crystal	space group	case	theory	remark	result	measured
Zr6AgIn	Pm-3	neutral Ag vacancy, 32-atom cell	HLE17	-	density of electronic states g(E) within roughly 0.4 eV on either side of the Fermi level 1.170 states/eV per atom	-
YSc4In2N7	C2/m	Pb substituting for Sc (site 2 of 2), 1 in 8	HSE06	-	theoretical widest DOS gap near the Fermi level EF 1.149 eV; theoretical energy gap between occupied and unoccupied states 0.579 eV; total magnetic moment per cell 1 μ_B; largest local magnetic moment (spin contribution) 0.206 μ_B	-
MnTa₂F₁₂ (manganese tantalum fluoride)	-	freestanding sheet	HSE06	-	theoretical widest DOS gap near the Fermi level EF 5.506 eV; theoretical energy gap between occupied and unoccupied states 5.506 eV; largest local magnetic moment (spin contribution) 4.662 μ_B	-
ordered In₀.₆₂₅Ga₀.₃₇₅As₀.₅Sb₀.₅	P1	neutral vacancy on the As sublattice (VAs) (site 3 of 4), 32-atom supercell, referenced to the pure elements	MACE-MPA-0 (machine-learned potential)	-	formation enthalpy 1.53 eV	-
lanthanum triiodide	Cmcm	freestanding sheet, 1-layer slab	HISS	-	conduction band minimum below the vacuum level 3.61 eV	-
Zr₄BN₂	P2₁/m	neutral interstitial N (Nᵢ), 28-atom supercell, referenced to the pure elements	HSE06	doubtful: it includes the strain energy of another functional's geometry	formation enthalpy -2.54 eV	-
Mg-La-Sn compound MgLaSn	P6₃/mmc	Al substituting for Sn (AlSn), 1 out of 12	PBEsol	-	ΔE_sub 1.20 eV	-
HfPt2Cu	Pmmn	(100) surface, 9.1 Å film	r2SCAN	-	average nearest-neighbor distance 2.658 Å; slab thickness between the outermost nuclei 7.469 Å; shortest interatomic distance 2.613 Å	-
(110)-oriented Ni₂Ge₃O₈ surface	C2/m	4.9 Å thick film	r2SCAN+rVV10	-	IP 6.54 eV	-
Ga₆PAs₄Sb	Cm	neutral P antisite on the As site (PAs) (site 2 of 4), 36-atom supercell, referenced to the pure elements	PET-OMat-S (machine-learned potential)	-	formation enthalpy -0.13 eV	-
PbSnS₂ (lead tin sulfide)	P2₁/c	Al substituting for Pb (AlPb), 1 out of 8	DSH	-	theoretical widest DOS gap near the Fermi level EF 0.604 eV; theoretical energy gap between occupied and unoccupied states 0.594 eV; total magnetic moment per cell 1 μ_B; largest local magnetic moment (spin contribution) 0.215 μ_B	undoped PbSnS2 (Pnma): optical gap 1.05 eV
(010)-oriented RbO₂F₂ surface	C2/m	4.4 Å thick film	r2SCAN	-	density of electronic states g(E) within roughly 0.2 eV on either side of the Fermi level 0.976 states/eV per atom	-
BaLaPd2P2	P-3m1	(11-20) surface, 6.3 Å film	r2SCAN+SOC	-	E_vac − EF 3.38 eV	-
ordered ZnSi₀.₂₅Ge₀.₇₅O₃	Cm	-	mBJ	-	theoretical band gap 4.85 eV	-
(010)-oriented strontium tungstate surface	P2/c	17.3 Å thick film	HISS	-	conduction band minimum below the vacuum level 3.06 eV	-
HfZrTi2Nb4Ge4	Amm2	-	PBEsol	-	ΔEf -0.63 eV/atom	-
Na₅HCl₄	I4/mmm	-	r2SCAN+D3(BJ)	-	theoretical widest DOS gap near the Fermi level EF 4.412 eV; theoretical energy gap between occupied and unoccupied states 4.412 eV	-
Zr-Ru-Pd-Ga compound ZrRuPdGa	I4̄m2	(100) surface, 6.3 Å thick film	PET-OMat-S (machine-learned potential)	-	γ_surf 1.67 J/m2	-
(110)-oriented ordered HgSe₀.₅Te₀.₅ surface	Pmn2₁	8.0 Å thick film	mBEEF	-	conduction band minimum below the vacuum level 4.45 eV	-
Hf₂As (hafnium arsenide)	P4/nmm	-	PBEsol	-	theoretical band gap 0.00 eV	-
BaNi2Zn3	Cmcm	-	SevenNet-l3i5 (machine-learned potential)	-	ΔEf -0.26 eV/atom	-
LaNbSi₃ (lanthanum niobium silicide)	P6₃/mmc	-	PBEsol	-	density of electronic states g(E) within roughly 0.2 eV on either side of the Fermi level 0.493 states/eV per atom; G_VRH 83.89 GPa; isotropic Young's modulus in the Voigt–Reuss–Hill (VRH) scheme 205.4 GPa; elastic modulus C11 248.6 GPa; elastic modulus C12 79.60 GPa; elastic modulus C13 61.88 GPa	-
ScInS₂ (scandium indium sulfide)	-	(112̄0)-oriented film, ≈7-Å-thick layer with the outermost S substituted by Se, indices in the ordered crystal's lattice basis	HSE06	-	conduction band minimum below the vacuum level 3.30 eV	-
Ti-Ag compound Ti₂Ag	I4/mmm	Bi substituting for Ag (BiAg), 1 out of 9	PBEsol	-	ΔE_sub 0.10 eV	-
cadmium diphosphide	Pna2₁	Ni substituting for P (NiP) (site 2 of 2), 1 out of 16	TM	doubtful: it includes the strain energy of another functional's geometry	ΔE_sub 1.98 eV	-
Sr₃Al₂P₄ (strontium aluminum phosphide)	C2/c	As substituting for P (AsP) (site 1 of 2), 1 out of 16	HSE06	-	theoretical widest DOS gap near the Fermi level EF 1.974 eV; theoretical energy gap between occupied and unoccupied states 1.974 eV	-
CsTl₂NbTe₄ (cesium thallium niobium telluride)	I4̄2m	(100) surface, 8.2 Å thick film	HISS	-	theoretical direct band gap 2.325 eV	-
Ca3Mg2Ga4	C2/m	-	r2SCAN	-	ΔEf -0.42 eV/atom	-
Zr4Sb2AsP	P-3m1	neutral As vacancy, 32-atom cell	PBEsol	-	density of electronic states g(E) within roughly 0.4 eV on either side of the Fermi level 0.455 states/eV per atom	-
Y-Sc-Ir compound YScIr	Pnma	(001) surface, 17.1 Å thick film	HSE06	-	theoretical band gap 0.00 eV	-
TiWPt2Si4	P4/mmm	-	vdW-DF-cx	-	density of electronic states g(E) within roughly 0.4 eV on either side of the Fermi level 0.484 states/eV per atom	-
BaAu₂GaSi (barium gold gallium silicide)	P4/nmm	(100) surface, 9.1 Å thick film	MS-PBEl	-	E_vac − EF 3.46 eV	-